DFT results

With DFT-PBEsol, we obtain for HfTaC2 (P4/mmm, No. 123) (remark: without LO-TO splitting) a highest zone-center phonon of 654 cm-1.
Calculations on MoPtS3Se (Pm) with r2SCAN+rVV10 yield a magnetic moment of 0.01 μB/atom.